{"formula": "KLuO2", "sg": "R-3m, #166", "case": "(10-17)-oriented surface", "xc": "r²SCAN", "surface energy σ [J m⁻²]": 0.8}
{"formula": "NiPtW", "sg": "P21/m, #11", "case": "(0 0 1)-oriented surface, spin polarisation off", "xc": "r²SCAN", "surface energy σ [J m⁻²]": 2.8}
{"formula": "Ag5GaIn12Zr30", "sg": "I422, #97", "case": "(1 1 2)-oriented surface", "xc": "r²SCAN", "surface energy σ [J m⁻²]": 1.6}
{"formula": "Hf3N2", "sg": "R3m, #160", "case": "(01-15)-oriented surface", "xc": "r²SCAN", "surface energy σ [J m⁻²]": 1.9}
{"formula": "Mg7GeMo16O56", "sg": "P1", "case": "(001) surface", "xc": "r²SCAN", "surface energy σ [J m⁻²]": 0.1}
{"formula": "As2S9", "sg": "I213", "case": "(310) surface", "xc": "r²SCAN+rVV10", "remark": "perhaps lowered by a distortion", "surface energy σ [J m⁻²]": 0.1}
{"formula": "C2In2Ta3", "sg": "P-3m1, #164", "case": "(0001)-oriented surface", "xc": "r²SCAN", "surface energy σ [J m⁻²]": 1.0}
{"formula": "CNiRuTa4", "sg": "F-43m, #216", "case": "(1 0 0)-oriented surface", "xc": "r²SCAN", "surface energy σ [J m⁻²]": 3.2}
{"formula": "CSi3Ta2Zr3", "sg": "P63/mcm, #193", "case": "(10-10)-oriented surface", "xc": "r²SCAN", "surface energy σ [J m⁻²]": 2.3}
{"formula": "Ba2Ga2Ir5", "sg": "R-3m, #166", "case": "(10-11)-oriented surface", "xc": "r²SCAN", "surface energy σ [J m⁻²]": 1.3}
{"formula": "Hf3NiPt2", "sg": "Cmcm, #63", "case": "(1 0 1)-oriented surface, spin polarisation off", "xc": "r²SCAN", "surface energy σ [J m⁻²]": 1.8}
{"formula": "Cd2Li3NbS8Zn2", "sg": "P-4, #81", "case": "(1 0 1)-oriented surface", "xc": "r²SCAN", "surface energy σ [J m⁻²]": 0.4}
{"formula": "F8Pd3Zn", "sg": "Cmmm, #65", "case": "(1 1 1)-oriented surface", "xc": "r²SCAN+rVV10", "surface energy σ [J m⁻²]": 0.9}
{"formula": "HfNbAl2", "sg": "I4/mmm", "case": "(100) surface", "xc": "r²SCAN", "surface energy σ [J m⁻²]": 1.8}
{"formula": "B2CdIr5MgNi", "sg": "Cmmm, #65", "case": "(3 1 0)-oriented surface, spin polarisation off", "xc": "r²SCAN+U", "surface energy σ [J m⁻²]": 1.9}
{"formula": "Al2Ga4O9", "sg": "C2/m, #12", "case": "(1 0 0)-oriented surface", "xc": "r²SCAN", "surface energy σ [J m⁻²]": 0.7}